Simulation summary

Crystal & Space group & Case & Functional & Remark & Result \\
\hline
ordered Hf$_{0.5}$Zr$_{0.5}$O$_2$ & Pc, monoclinic & Si$_{Hf}$–H$_{i}$, polar orthorhombic phase, Hf and Zr in alternate (001) planes, charge 0, spin 1/2, about C1 symmetry, nucleus: O with 1 Si at 1.64 Å, 1 Hf at 2.21 Å and 1 Zr at 2.22 Å, 1.64 Å from the atom with the most spin & PBEsol on HSE06 geometries & this charge is never the stable one & isotropic part of the ¹⁷O hyperfine tensor -52.6 MHz; anisotropic ¹⁷O hyperfine coupling constant b (A∥ = a + 2b) -11.9 MHz; local spin population from Voronoi analysis 0.073 electrons \\
theta-aluminium oxide & - & F$_{O}$–N$_{O}$, charge +1, spin 1/2, on the O site with 3 Al at a mean 1.83 Å and the O site with 3 Al at a mean 1.79 Å, about C1 symmetry, nucleus: O with 3 Al at 1.76 to 1.89 Å, 2.72 Å from the atom with the most spin & HSE06 & - & isotropic part of the ¹⁷O hyperfine tensor -2.29 MHz; anisotropic ¹⁷O hyperfine coupling constant b (A∥ = a + 2b) -2.78 MHz; quadrupolar coupling constant χ of oxygen-17 3.31 MHz; EFG asymmetry parameter η 0.15; local spin population from Voronoi analysis 0.013 electrons; atomic p spin population ρ$_p$ (PAW sphere) 0.012 electrons \\
hafnon (hafnium orthosilicate) & - & Sb$_{Hf}$, charge -2, spin 1/2, about D2d symmetry, nucleus: O with 1 Si at 1.61 Å, 1 Hf at 2.13 Å and 1 Sb at 2.25 Å, 2.25 Å from the atom with the most spin, mean of 4 alike & PBEsol on HSE06 geometries & this charge is never the stable one & isotropic part of the ¹⁷O hyperfine tensor -11.1 MHz; anisotropic ¹⁷O hyperfine coupling constant b (A∥ = a + 2b) -0.91 MHz; quadrupolar coupling constant χ of oxygen-17 -2.77 MHz; local spin population from Voronoi analysis 0.019 electrons \\
monoclinic hafnium dioxide & - & Zr$_{Hf}$–V$_{O}$, charge +1, spin 1/2, on the O site with 3 Hf at a mean 2.08 Å, about C1 symmetry, nucleus: O with 3 Hf at 2.06 to 2.10 Å, 3.62 Å from the atom with the most spin & PBEsol on HSE06 geometries & - & isotropic part of the ¹⁷O hyperfine tensor -9.06 MHz; anisotropic ¹⁷O hyperfine coupling constant b (A∥ = a + 2b) -2.60 MHz; quadrupolar coupling constant χ of oxygen-17 0.75 MHz; local spin population from Voronoi analysis 0.041 electrons \\
β-gallia & - & Cl$_{O}$–Fe$_{Ga}$, charge +1, spin 5/2, on the O site with 3 Ga at a mean 1.91 Å and the Ga site with 6 O at a mean 2.00 Å, about C1 symmetry, nucleus: O with 2 Ga at 1.84 to 1.95 Å and 1 Fe at 1.95 Å, 1.95 Å from the atom with the most spin & DD-PBE0 on HSE06 geometries & - & isotropic part of the ¹⁷O hyperfine tensor -14.7 MHz; anisotropic ¹⁷O hyperfine coupling constant b (A∥ = a + 2b) -2.75 MHz; quadrupolar coupling constant χ of oxygen-17 4.51 MHz; local spin population from Voronoi analysis 0.145 electrons \\
monoclinic zirconium oxide & - & Ca$_{Zr}$–N$_{O}$, charge +2, spin 1/2, on the O site with 3 Zr at a mean 2.09 Å, about C1 symmetry, nucleus: O with 4 Zr at 2.11 to 2.29 Å, 2.56 Å from the atom with the most spin & HSE06 & - & isotropic part of the ¹⁷O hyperfine tensor -8.95 MHz; anisotropic ¹⁷O hyperfine coupling constant b (A∥ = a + 2b) -2.85 MHz; quadrupolar coupling constant χ of oxygen-17 -0.92 MHz; EFG asymmetry parameter η 0.46; local spin population from Voronoi analysis 0.016 electrons; N$_s$↑ − N$_s$↓ in the atom's PAW sphere 0.001 electrons \\
rock-salt magnesia & - & Tc$_{Mg}$, charge 0, spin 1/2, about D4h symmetry, nucleus: O with 5 Mg at 2.03 to 2.09 Å and 1 Tc at 2.21 Å, 2.21 Å from the atom with the most spin, mean of 2 alike & PBEsol on HSE06 geometries & - & isotropic part of the ¹⁷O hyperfine tensor 0.27 MHz; anisotropic ¹⁷O hyperfine coupling constant b (A∥ = a + 2b) 0.01 MHz; quadrupolar coupling constant χ of oxygen-17 -2.63 MHz; local spin population from Voronoi analysis -0.004 electrons \\
hexagonal lanthanum(III) oxide & P$\bar{3}$m1, trigonal & N$_{O}$–Si$_{La}$, charge +1, spin 1/2, on the O site with 6 La at a mean 2.73 Å, about Cs symmetry, nucleus: O with 4 La at 2.35 to 2.49 Å, 4.73 Å from the atom with the most spin & r2SCAN on HSE06 geometries & this charge is never the stable one; in a test radical the isotropic part was over 25% off the all-electron value & isotropic part of the ¹⁷O hyperfine tensor -10.5 MHz; anisotropic ¹⁷O hyperfine coupling constant b (A∥ = a + 2b) -3.68 MHz \\
alpha-quartz silicon dioxide & - & C$_{O}$–S$_{O}$, charge +1, spin 1/2, about C1 symmetry, nucleus: O with 2 Si at 1.58 to 1.63 Å, 3.98 Å from the atom with the most spin & DD-PBE0 on HSE06 geometries & - & isotropic part of the ¹⁷O hyperfine tensor -4.95 MHz; anisotropic ¹⁷O hyperfine coupling constant b (A∥ = a + 2b) -1.91 MHz; quadrupolar coupling constant χ of oxygen-17 -5.49 MHz; local spin population from Voronoi analysis 0.010 electrons \\
argutite (germanium oxide) & - & As$_{Ge}$–V$_{Ge}$, charge -2, spin 1/2, about C1 symmetry, nucleus: O with 2 Ge at 1.77 Å, 2.78 Å from the atom with the most spin & r2SCAN on HSE06 geometries & in a test radical the isotropic part was over 25% off the all-electron value & isotropic part of the ¹⁷O hyperfine tensor -8.31 MHz; anisotropic ¹⁷O hyperfine coupling constant b (A∥ = a + 2b) -5.19 MHz \\
bixbyite yttrium(III) oxide & - & Ge$_{Y}$–Ge$_{Y}$, charge +1, spin 1/2, on the Y site with 6 O at a mean 2.28 Å and the Y site with 6 O at a mean 2.28 Å, about C1 symmetry, nucleus: O with 3 Y at 2.17 to 2.23 Å, 2.6 Å from the atom with the most spin & DD-PBE0 on HSE06 geometries & this charge is never the stable one & isotropic part of the ¹⁷O hyperfine tensor -43.7 MHz; anisotropic ¹⁷O hyperfine coupling constant b (A∥ = a + 2b) -10.5 MHz; quadrupolar coupling constant χ of oxygen-17 -1.98 MHz; local spin population from Voronoi analysis 0.079 electrons \\
bixbyite indium sesquioxide & - & Hf$_{In}$–F$_{i}$, charge +1, spin 1/2, on the In site with 6 O at a mean 2.19 Å, about C1 symmetry, nucleus: O with 4 In at 2.13 to 2.23 Å, 2.62 Å from the atom with the most spin & PBEsol on HSE06 geometries & a lower, rearranged state exists & isotropic part of the ¹⁷O hyperfine tensor -7.99 MHz; anisotropic ¹⁷O hyperfine coupling constant b (A∥ = a + 2b) -20.6 MHz; quadrupolar coupling constant χ of oxygen-17 -0.62 MHz; local spin population from Voronoi analysis 0.128 electrons \\
zincite (zinc(II) oxide) & - & Ag$_{Zn}$–V$_{O}$, charge +2, spin 1/2, about Cs symmetry, nucleus: O with 3 Zn at 1.94 to 2.00 Å and 1 Ag at 2.04 Å, 2.04 Å from the atom with the most spin, mean of 2 alike & r2SCAN on HSE06 geometries & in a test radical the isotropic part was over 25% off the all-electron value & isotropic part of the ¹⁷O hyperfine tensor -21.8 MHz; anisotropic ¹⁷O hyperfine coupling constant b (A∥ = a + 2b) -21.7 MHz \\